Q: What does PET-OMat-S (machine-learned potential) give for La2Pt5Si2 [P4/mmm]?
A: The volume is 18.9 Å³ per atom.

Task: estimate the r²SCAN result for SnReS4 [C2/m].
Answer: magnetic moment 0.44 μB per atom

Task: estimate the r²SCAN result for Cd3MgSeTe3 [Amm2].
Answer: volume 33.2 Å³ per atom

Q: What does r2SCAN+D3(BJ) give for C26H34N4 [P-1] (remark: doubtful: the cell isn't fully relaxed)?
A: The electron effective mass is 2.16 electron masses.

Q: What does r²SCAN give for PuTl3 [Pm-3m] (+4.5% biaxial strain in the (111) plane)?
A: The magnetic moment is 0.00 μB per atom.

Task: estimate the GGA-PBEsol result for Ag4NpO5 [I4/m].
Answer: density 8.797 g/cm³, mean distance to the nearest neighbour 2.149 Å, lattice constant a 8.324 Å, lattice constant c 4.078 Å and mean distance from the Ag site to its 6 nearest neighbours 2.623 Å

Q: What does r²SCAN give for Bi5Eu2In [I4/mmm] (remark: not the ground state)?
A: The magnetic moment is 1.72 μB per atom.

Q: What does GGA-PBEsol give for Ni3ZnO7 [R-3] (-1% biaxial strain in the (0001) plane)?
A: The energy relative to the unstrained cell is 2.260 meV/atom and the mean in-plane stress, positive in tension is -3.463 GPa.

Q: What does PET-MAD-S 1.6 (machine-learned potential) give for CdSe3Sn3Te3Zn2 [P31m]?
A: The formation energy is -0.47 eV per atom.

Q: What does DFT-LDA give for C8H7ClO2Ru [P-1] (+3% biaxial strain in the (001) plane)?
A: The calculated band gap is 2.56 eV.

Task: estimate the PET-OMat-S (machine-learned potential) result for Ti4NiAg [P4/mmm] (-1% biaxial strain in the (110) plane).
Answer: energy relative to the unstrained cell 1.883 meV/atom and mean in-plane stress, positive in tension -1.897 GPa

Q: What does DFT-LDA give for N8Si3Sn3 [C2] (remark: doubtful)?
A: The hole mass (harmonic mean over directions) is 1.484 m_e.